DFT results

Formula, Space group, Functional, Result
rock-salt titanium nitride, Fm-3m, r²SCAN, "r2SCAN resistivity of a square wire of width 8 nm at 300 K, including any spin-orbit correction 21.1 micro-ohm cm; electron transport relaxation time τ_tr at 300 K (Drude model, r2SCAN, incl. any SOC correction) 4.8 fs; ρ_ph(77 K) from Ziman's formula (r2SCAN, with any SOC correction) 1.19 micro-ohm cm; unscreened plasma frequency (r2SCAN, spin-orbit corrected where applicable) 7.86 eV; r2SCAN phonon-limited temperature coefficient of resistivity α at 300 K with any correction for spin-orbit coupling 0.435 % per K; r2SCAN electrical resistivity anisotropy ratio (max/min, including any SOC correction) 1.00"
Ti6Ge5, Ibam, r²SCAN, "r2SCAN resistivity of a square wire of width 8 nm at 300 K, including any spin-orbit correction 101.8 micro-ohm cm; electron transport relaxation time τ_tr at 300 K (Drude model, r2SCAN, incl. any SOC correction) 6.7 fs; ρ_ph(77 K) from Ziman's formula (r2SCAN, with any SOC correction) 23.45 micro-ohm cm; unscreened plasma frequency (r2SCAN, spin-orbit corrected where applicable) 2.05 eV; r2SCAN phonon-limited temperature coefficient of resistivity α at 300 K with any correction for spin-orbit coupling 0.373 % per K; maximum-to-minimum directional resistivity ratio 5.20"